DFT results

Formula; Space group; Case; Method; Defect formation energy [eV]
L12 FeNi3; Pm-3m, #221; neutral Fe-on-Ni antisite, nickel-rich, 32 atoms/cell; PBEsol; 0.5
GaAl3O6; R3; neutral Al-on-Ga antisite, 40-atom cell, from the pure elements; MACE-MPA-0 (machine-learned potential); -2.9